LAK on r2SCAN geometries predicts that the P63mc phase of AlN incorporating 1.3×10²¹ Si atoms per cm³ in place of 2.78% of its Al atoms (periodic array of neutral dopants, undoped r2SCAN lattice, site symmetry m, no SOC) (remark: not checked against measurements; another form is close in energy, and other methods may prefer it) has a share of the conduction band edge on Si of 3.7 % and a spin splitting of the conduction band edge (minority minus majority) of -0.094 eV.